DFT results

crystal, symmetry, system, functional, remark, net magnetization [Bohr magnetons per atom]
TiW2Mn, F-43m, "(110) surface, 6.5 Å film", optB86b-vdW, -, 0.28
RuRh3Co2, P3m1, "(11-20) surface, 4.0 Å film", HSE, -, 1.49
(100) Ni3Fe surface, P4/nmm, 7.3 Å film, SOGGA, -, 1.17
(100) U2Co2Al surface, P4/mbm, 14.0 Å film, DFT-LDA, -, 0.24
IrNi5, P-62m, -, DFT-LDA, -, 0.62
NbFe2Te3, P21/m, "2D sheet, 1 layer", r2SCAN+rVV10, -, 0.79
(010) KMnF4 surface, P21/c, 7.7 Å film, r²SCAN, -, 0.67
(100) Fe5B2 surface, Cmmm, 4.3 Å film, HSE, -, 2.06
(010) La2Mn2CGe2 surface, C2/m, 10.2 Å film, HSE, -, 1.03
RbMnP, P4/nmm, -, HSE, -, 1.26
Sr2FeTaO6, P21/c, -, r²SCAN, not the ground state, 0.50
MnFe5Ni, I4mm, -, GGA-PBEsol, doubtful, 1.35
MnNi4Ge, -, "(100)-oriented film, about 11 Å thick (on the ordered crystal's own axes), with Au for the outermost Ni", HSE, -, 0.85
RhMn3Te8, R-3m, "sheet, 2 layers", HSE, -, 0.72
(001) CoPd2 surface, Immm, 16.2 Å film, GGA-PBEsol, -, 0.90
FeCoPt2Ni3, P2/m, -, v2-sregTM, -, 1.04
FeNiMn12Pd2, Amm2, -, GGA-PBEsol, "doubtful: the cells may be in different spin or electronic states, so their differences needn't come from the stated change", 0.06
(0001) InCrO3 surface, R-3, 9.4 Å film, r2SCAN+rVV10, -, 0.60
VFePt2, Pmmn, -, r²SCAN, doubtful, 0.39
(11-20) Co3PtPd surface, R3m, 5.3 Å film, DFT-LDA, -, 1.23
(10-10) TaCrGe surface, P-62m, 11.6 Å film, HSE, -, 0.39
Rb2AgVSe4, Fddd, "(100) surface, 7.4 Å film", GGA-PBEsol, -, 0.10
(110) Co2CuAl3 surface, P4/mmm, 6.0 Å film, GGA-PBEsol, doubtful, 0.14
(001) NpS surface, Fm-3m, 10.8 Å film, PBEsol+SOC, -, 1.65